Calculated properties

- a single Sb adatom at an A step (with a square microfacet) of Re(0001): RPBE (remark: the same calculation in r2SCAN+rVV10 missed its lab check on barriers) energy barrier for adatom hops across the upper terrace 0.070 eV, E<sub>d</sub> for hopping along the lower side of the step edge 0.822 eV, barrier for adatom descent by rolling over the step edge, from the upper-edge site 0.286 eV, step-edge (Ehrlich–Schwoebel) barrier for interlayer hopping, descent saddle minus terrace saddle 0.220 eV, E<sub>ex</sub> for descent of the step (from the upper edge) 0.717 eV, step-edge (Ehrlich–Schwoebel) barrier for interlayer exchange, descent saddle minus terrace saddle 0.651 eV
- isolated Al adatom at the B-type step (triangular microfacet) on Ru(0001): RPBE (remark: the same calculation in r2SCAN+rVV10 missed its lab check on barriers) energy barrier for adatom hops across the upper terrace 0.188 eV, E<sub>d</sub> for hopping along the lower side of the step edge 0.280 eV, barrier for adatom descent by rolling over the step edge, from the upper-edge site 0.556 eV, step-edge (Ehrlich–Schwoebel) barrier for interlayer hopping, descent saddle minus terrace saddle 0.498 eV, E<sub>ex</sub> for descent of the step (from the upper edge) 0.602 eV, step-edge (Ehrlich–Schwoebel) barrier for interlayer exchange, descent saddle minus terrace saddle 0.545 eV
- a single Fe adatom at an A step (with a square microfacet) of Ir(111): RPBE (remark: the same calculation in r2SCAN+rVV10 missed its lab check on barriers) energy barrier for adatom hops across the upper terrace 0.239 eV, E<sub>d</sub> for hopping along the lower side of the step edge 0.760 eV, barrier for adatom descent by rolling over the step edge, from the upper-edge site 0.376 eV, step-edge (Ehrlich–Schwoebel) barrier for interlayer hopping, descent saddle minus terrace saddle 0.122 eV, E<sub>ex</sub> for descent of the step (from the upper edge) 0.812 eV, step-edge (Ehrlich–Schwoebel) barrier for interlayer exchange, descent saddle minus terrace saddle 0.559 eV
- isolated Mo adatom at the B-type step (triangular microfacet) on Co(0001): RPBE (remark: the same calculation in r2SCAN+rVV10 missed its lab check on barriers; the search for paths was incomplete; a saddle lies slightly off the traced path) energy barrier for adatom hops across the upper terrace 0.276 eV, E<sub>d</sub> for hopping along the lower side of the step edge 0.301 eV, barrier for adatom descent by rolling over the step edge, from the upper-edge site 0.757 eV, step-edge (Ehrlich–Schwoebel) barrier for interlayer hopping, descent saddle minus terrace saddle 0.620 eV, E<sub>ex</sub> for descent of the step (from the upper edge) 0.124 eV, step-edge (Ehrlich–Schwoebel) barrier for interlayer exchange, descent saddle minus terrace saddle -0.013 eV